Task: estimate the PET-OMat-S (machine-learned potential) result for LiSc [P4/nmm] (P4/nmm order with 50% unlike pairs).
Answer: ΔE relative to the P4/nmm ordered structure (17% unlike pairs) 99.56 meV/atom